First-principles data

reaction CH4* → CH3* + H* on Si-terminated MnP-type RhSi(011) (axes b < a < c) precovered with 8.8 CH3 per nm², lateral cell area: 1.58 nm² by r2SCAN+rVV10//rev-vdW-DF2 (remark: the same calculation in rev-vdW-DF2 missed its lab check on clean surfaces' barriers; the layer rearranges into a lower form than its reference; the layer has a lower arrangement that the search missed; the barrier may be too high, as the path starts above the reactants' lowest state; counts from the reactant's rearranged layer; the top may be too high, as its layer is in a higher form than the reactant's; the search may have missed a lower arrangement of the layer; the barrier may be too low, as DFT didn't follow the whole path) => activation barrier from the adsorbed reactant 2.00 eV
cubic AlAs, carbon–oxygen defect pair (C_As–O_As), charge 0, Cs symmetry, local vibrational mode: the 10th highest of 12 found about its light atoms, mostly of atoms other than the defect's C and O, in a phonon gap by r²SCAN (remark: its lab check passed, but had no case like this; further local modes may be missing) => harmonic wavenumber 256 cm-1, harmonic wavenumber (¹³C in place of ¹²C at the defect's C) 255 cm-1
β-Si3N4(0001) with 6.0 NH2 and 6.0 NH per nm², then modified (added HF: 0.7 per nm²), recoil ejection of SiF(NH2) from the surface, kick along the outward normal to the group SiF(NH2) as a whole, which has 2 Si-N bonds to the surface and whose Si lies 1.57 Å below the highest atom, 1.50 nm² cell at 0 K by RPBE on r2SCAN geometries (remark: not checked against measurements) => frozen-atom removal energy (to take neutral SiF(NH2) far away with every atom frozen) 7.43 eV
zinc-blende GaP in F-43m, Sb on Ga's site, in its lowest form at each charge by DD-r2SCAN (remark: not checked against measurements) => isotropic principal value of the elastic dipole (positive if it expands the crystal) (charge +1, Fermi level at the valence band top) 8.9 eV
α-cristobalite SiO2(101) with 4.9 Q³ silanols/nm², P atom (in a molecule with no bond to the surface; bonded to 4 O) of intact adsorbed PO(OMe)3, θ = 0.61 nm⁻² by PBEsol ΔSCF on r2SCAN+rVV10 geometries (remark: its lab check passed, but had no case like this) => core-level P 2p3/2 binding energy (from the vacuum level of the adsorbate-free surface, calibrated to one measured line) 139.89 eV
transition state of the gas-phase protolysis Ir(hfac)(CO)2 + N2H4 → Ir(NH2NH)(CO)2 + Hhfac, singlet path, step 1 of 2; Hhfac: hexafluoroacetylacetone (enol), hfac: hexafluoroacetylacetonate by ωB97X-D3(BJ) => H-O distance (bond that the reaction forms) 1.85 Å, H-O Mayer bond order (bond that the reaction forms) 0.08
scandium and phosphorus co-doped Hf0.5Zr0.5O2, monoclinic P21/c polymorph, 6.25% and 6.25% of cation sites respectively, stress-free, Hf14Zr14Sc2P2O64 SQS supercell, one configuration by r2SCAN+rVV10 => mean Born effective charge of Sc 3.98 e, mean Born effective charge of Hf 5.18 e, mean Born effective charge of Zr 5.22 e, mean Born effective charge of P 4.04 e, mean Born effective charge of O -2.52 e
Zr3Al in Pm-3m, randomly placed Al atoms on Zr sites, 5.8 per 100 lattice sites, or 8% of the Zr sites by GGA-PBEsol => typical distance from Al to the nearest Al 3.06 Å, typical distance from Al to the nearest Zr 2.99 Å, typical distance from Zr to the nearest Zr 3.00 Å
C* on Si-terminated HfSi(210) (lattice constants b < c < a) by rev-vdW-DF2 (remark: this method missed its lab check; the surface itself rearranges) => formation energy (against CH4(g) and H2(g)) 2.07 eV
Ti2AlC in P6_3/mmc, gold at the carbon position by r²SCAN (remark: not checked against measurements) => solution energy (against bulk Au and diamond) 6.46 eV
amorphous In-Ga oxide (In:Ga = 1:5), O atom (bonded to 1 In and 2 Ga; 3.12 Å from the defect) at an O vacancy with one H 4.1 Å away (charge +1; as H on metal; the missing O was bonded to 3 Ga; the metals nearest to the vacant site are Ga at 2.2 Å, Ga at 2.6 Å, Ga at 2.9 Å, Ga at 3.1 Å and Ga at 3.1 Å) by r²SCAN (remark: such values missed their lab check; a learned potential made the glass) => quadrupole coupling C_Q of ¹⁷O 5.96 MHz, field-gradient asymmetry η 0.52
monoclinic ZrO2 in P2_1/c, calcium–hydrogen defect pair (Ca_Zr–H_i), charge 0, spin 1/2, about C1 symmetry, nucleus: Zr with 7 O at 2.05 to 2.32 Å, 2.14 Å from the atom with the most spin by HSE (remark: this charge is never the stable one; the isotropic part is numerically unsure by about 3 MHz; the isotropic part lacks core polarization) => principal ⁹¹Zr hyperfine value (smallest in size) 9.36 MHz, principal ⁹¹Zr hyperfine value (middle in size) 9.93 MHz, principal ⁹¹Zr hyperfine value (largest in size) 11.1 MHz
SiMe3Cl adsorbed on chlorinated α-Al2O3(0001), with 5.1 terminal Cl and 5.1 bridging OH per nm², molecular adsorption, coverage 0.73 nm⁻² by r2SCAN+rVV10 => shortest hydrogen bond (O-H···Cl, from the surface's H to the acceptor) 2.09 Å, largest change in Si-Cl bond length on adsorption 0.057 Å
amorphous Al2O3 on β-Ga2O3(-201), O atom (bonded to 2 Al at 1.78 to 1.83 Å and 1 Ga at 2.17 Å; 2.5 Å from the defect's centre; 0.9 Å into the amorphous Al2O3 from the interface) at an O vacancy (charge 0; 1.0 Å into the amorphous Al2O3 from the interface) in a stack by HSE06 ΔSCF (remark: atoms' shifts narrowly missed their lab check; one small model of the interface; the glass has partly ordered; includes this model's interface dipole) => core-level O 1s binding-energy shift (relative to the mean line inside the β-Ga2O3 without the defect) -0.36 eV
amorphous indium-gallium oxide (1:2 In:Ga), O atom (bonded to 1 In and 2 Ga; 3.35 Å from the defect) at interstitial H (charge -1; as H on metal; nearest metals Ga at 1.6 Å, Ga at 2.0 Å, Ga at 2.9 Å, Ga at 3.0 Å and In at 3.1 Å) by LAK on r2SCAN geometries (remark: such values missed their lab check; a learned potential made the glass; usually not the lowest form at this charge) => quadrupole coupling C_Q of ¹⁷O 4.98 MHz
La/W co-substituted anatase TiO2 with 2 La and 1 W on the Ti sublattice per 8 f.u., lowest in energy of the arrangements tried, cell shape and volume relaxed, space group P1, parent anatase cell axes with a ≤ b by LDA (remark: not checked against measurements; the anatase cell is probably only metastable; the anatase cell is partly reconstructed) => largest deviation of a cell angle from 90° 11.4 degrees